DFT results

| crystal | case | functional | remark | result |
|---|---|---|---|---|
| fourth transition state (TS4) of water attack, assisted by H3PO4, on the Si-N bond of the silicon nitride model cluster Si(NH2)3-NH2 in aqueous solution | 3 further explicit waters, etchant at 1 mol/L, associative path; at this point: Si-N breaks | B3LYP-D4/C-PCM | - | imaginary frequency magnitude 94 cm^-1 |
| activated complex in the gas-phase protolytic reaction between Hf(NH2)Cl3 and NH3 that yields Hf(NH2)2Cl2 and HCl | on the S = 0 spin surface | ωB97X-D3(BJ) | - | imaginary frequency magnitude 132 cm^-1; sum of Hirshfeld atomic charges Σq over the fragment from reactant 1 0.02 e |
| first-order saddle point on the gas-phase ligand-exchange pathway from PtH(CH3)(CO)2 + BH3 to PtH2(CO)2 + BH2CH3 | on the S = 0 spin surface | ωB97X-D3(BJ) | - | imaginary frequency magnitude 155 cm^-1; length of the additional Pt-B bond between the two reactants 2.47 Å; Mayer bond order for the additional inter-reactant Pt-B bond 0.19; sum of Hirshfeld atomic charges Σq over the fragment from reactant 1 0.27 e |
| transition state of the gas-phase ligand exchange Pt(CH3)3Cp + Al(CH3)3 → Pt(CH3)4 + Al(CH3)2Cp | on the S = 0 spin surface | ωB97X-D3(BJ) | - | imaginary frequency magnitude 111 cm^-1; sum of Hirshfeld atomic charges Σq over the fragment from reactant 1 0.25 e |
| activated complex in the gas-phase protolytic reaction between GeCl4 and PH3 that yields GeCl3PH2 and HCl | on the S = 0 spin surface | ωB97X-D3(BJ) | - | imaginary frequency magnitude 966 cm^-1; length of the additional Cl-P bond between the two reactants 2.82 Å; Mayer bond order for the additional inter-reactant Cl-P bond 0.23; sum of Hirshfeld atomic charges Σq over the fragment from reactant 1 -0.36 e |
| transition structure for WHF(CO)5 formation from W(CO)5 and HF by gas-phase oxidative addition | on the S = 0 spin surface | ωB97X-D3(BJ) | - | imaginary frequency magnitude 1217 cm^-1; length of the additional C-H bond between the two reactants 1.72 Å; Mayer bond order for the additional inter-reactant C-H bond 0.18; sum of Hirshfeld atomic charges Σq over the fragment from reactant 1 0.18 e |
| first transition state in the aqueous cleavage of the Si-O bond of Si(OH)3-OAl(OH)3⁻ (a cluster model of a silicate of Al) by HF with H3O⁺ | 3 further explicit waters, etchant at 1 mol/L, its parts already together, associative path; at this point: Si-F forms | B3LYP-D4/C-PCM | - | imaginary frequency magnitude 116 cm^-1 |
| the transition state of the gas-phase ligand exchange BBr3 + BCl3 → BBr2Cl + BBrCl2 | singlet path, step 2 of 2 | ωB97X-D3(BJ) | - | imaginary frequency magnitude 213 cm^-1; sum of Hirshfeld atomic charges Σq over the fragment from reactant 1 0.00 e |
| transition state of the gas-phase oxidative addition Cu(acac) + N2H4 → Cu(acac)(NH2)2 | singlet path; acac: acetylacetonate | ωB97X-D3(BJ) | spin-contaminated | imaginary frequency magnitude 747 cm^-1; sum of Hirshfeld atomic charges Σq over the fragment from reactant 1 0.01 e; magnitude of the summed atomic spin populations of the first reactant 0.31 |
| the transition state of the gas-phase abstraction MoH2(EtCp)2 + H → MoH2(cyclo[C(CHCH3)CHCHCHCH])(EtCp) + H2 | doublet path | ωB97X-D3(BJ) | - | imaginary frequency magnitude 1400 cm^-1; sum of Hirshfeld atomic charges Σq over the fragment from reactant 1 0.02 e; integrated spin density on the atoms of reactant 1 0.57 |
| the first transition state in the aqueous cleavage of the Hf-N bond of Hf(OH)3-NH2 (a cluster model of the oxidised surface of a nitride of Hf) by H2O2 (keeping its O-O bond) | 3 further explicit waters, etchant at 1 mol/L, a path on which the metal first binds the new group; at this point: Hf-O forms | B3LYP-D4/C-PCM | - | imaginary frequency magnitude 84 cm^-1; r(Hf–O, forming) 2.994 Å; angle θ between the incipient bond and the bond to the leaving group (LG) 136 degrees |
| transition state of the gas-phase protolysis Ir(EtCp)(CO)2 + HI → IrI(CO)2 + EtCpH | singlet path; EtCpH: 1-ethylcyclopentadiene | ωB97X-D3(BJ) | - | imaginary frequency magnitude 976 cm^-1; sum of Hirshfeld atomic charges Σq over the fragment from reactant 1 0.45 e |
| transition state of the gas-phase ligand exchange CrO2Cl2 + SiH3N(CH3)2 → CrO2(N(CH3)2)Cl + SiH3Cl | on the S = 0 spin surface | ωB97X-D3(BJ) | - | imaginary frequency magnitude 57 cm^-1; sum of Hirshfeld atomic charges Σq over the fragment from reactant 1 -0.07 e |
| abstraction transition state of Al(C2H5)3(g) + Br(g) → Al(C2H4)(C2H5)2(g) + HBr(g) | on the doublet potential energy surface | ωB97X-D3(BJ) | - | imaginary frequency magnitude 192 cm^-1; length of the additional Al-Br bond between the two reactants 2.98 Å; Mayer bond order for the additional inter-reactant Al-Br bond 0.26; sum of Hirshfeld atomic charges Σq over the fragment from reactant 1 0.10 e; integrated spin density on the atoms of reactant 1 0.85 |
| first transition state of Al-O bond breaking in the aqueous etching of Al2O3 by HCl (modeled with the AlF2(H2O)-OAl(OH)2(H2O) cluster) | 3 further explicit waters, etchant at 1 mol/L, its parts already together, a path on which the metal first binds the new group; at this point: Al-Cl forms | B3LYP-D4/C-PCM | - | imaginary frequency magnitude 53 cm^-1; angle θ between the incipient bond and the bond to the leaving group (LG) 76 degrees |
| transition state of the gas-phase abstraction Co(tmeda)Cl2 + OH → Co(CH3N(CH2)CH2CH2N(CH3)CH3)Cl2 + H2O | triplet path; tmeda: tetramethylethylenediamine | ωB97X-D3(BJ) | spin-contaminated | imaginary frequency magnitude 795 cm^-1; length of the additional Co-O bond between the two reactants 1.88 Å; Mayer bond order for the additional inter-reactant Co-O bond 0.65; sum of Hirshfeld atomic charges Σq over the fragment from reactant 1 0.12 e; integrated spin density on the atoms of reactant 1 2.20 |
| first transition state of Si-O bond breaking in the aqueous etching of SiO2 by NH3 (modeled with the Si(OSiH3)3-OH cluster) | 3 further explicit waters, etchant at 1 mol/L, associative path; at this point: Si-N forms | B3LYP-D4/C-PCM | - | imaginary frequency magnitude 144 cm^-1 |
| activated complex in the gas-phase protolytic reaction between ZnH(C2H5) and H2 that yields ZnH2 and C2H6 | on the S = 0 spin surface | ωB97X-D3(BJ) | - | imaginary frequency magnitude 1587 cm^-1; length of the additional Zn-H bond between the two reactants 1.63 Å; Mayer bond order for the additional inter-reactant Zn-H bond 0.34; sum of Hirshfeld atomic charges Σq over the fragment from reactant 1 0.08 e |
| transition state of the gas-phase abstraction Ru(PhEt)(chd) + F → Ru(cyclo[CH2CHCHCHCHCH])(PhEt) + HF | doublet path; PhEt: ethylbenzene, chd: 1,3-cyclohexadiene | ωB97X-D3(BJ) | - | imaginary frequency magnitude 413 cm^-1; sum of Hirshfeld atomic charges Σq over the fragment from reactant 1 0.48 e; integrated spin density on the atoms of reactant 1 0.97 |
| the transition state of the gas-phase oxidative addition TaHCp2 + N2H4 → TaH(NH2)2Cp2 | triplet path, step 2 of 2 | ωB97X-D3(BJ) | - | imaginary frequency magnitude 2335 cm^-1; sum of Hirshfeld atomic charges Σq over the fragment from reactant 1 -0.20 e; integrated spin density on the atoms of reactant 1 1.52 |
| the transition state of the gas-phase protolysis MoCp2Cl2 + N2H4 → Mo(NH2NH)CpCl2 + CpH | triplet path, step 2 of 2 | ωB97X-D3(BJ) | - | imaginary frequency magnitude 1362 cm^-1; sum of Hirshfeld atomic charges Σq over the fragment from reactant 1 -0.31 e; integrated spin density on the atoms of reactant 1 1.95 |
| transition state of the gas-phase ligand exchange Ir(acac)(CO)2 + TiCl4 → IrCl(CO)2 + Ti(acac)Cl3 | singlet path, step 1 of 2; acac: acetylacetonate | ωB97X-D3(BJ) | - | imaginary frequency magnitude 72 cm^-1; sum of Hirshfeld atomic charges Σq over the fragment from reactant 1 0.17 e |
| the transition state of the gas-phase oxygen transfer Ir(Me-amd)(CO)2 + N2O → IrO(Me-amd)(CO)2 + N2 | singlet path; Me-amd: N,N'-dimethylacetamidinate | ωB97X-D3(BJ) | spin-contaminated | imaginary frequency magnitude 636 cm^-1; sum of Hirshfeld atomic charges Σq over the fragment from reactant 1 0.35 e; magnitude of the summed atomic spin populations of the first reactant 0.57 |
| the transition state of the gas-phase protolysis GeH3OH + H2O → GeH2(OH)2 + H2 | singlet path | ωB97X-D3(BJ) | - | imaginary frequency magnitude 1299 cm^-1; length of the additional Ge-H bond between the two reactants 2.00 Å; Mayer bond order for the additional inter-reactant Ge-H bond 0.15; sum of Hirshfeld atomic charges Σq over the fragment from reactant 1 -0.04 e |